First-principles data

a CuInP2S6-type monolayer of CuBiP2Se6 (relaxed from a polar start, dipole pointing up) was studied in r²SCAN (remark: the same calculation in r2SCAN+rVV10 missed its lab check), where its height of the mobile cation above the layer's middle equals 1.329 Å.

a CuInP2S6-type monolayer of CuGaP2S6 (relaxed from a polar start, dipole pointing up) was studied in r2SCAN+rVV10 (remark: this method missed its lab check; another form is lower than the polar one), where its height of the mobile cation above the layer's middle equals 1.323 Å.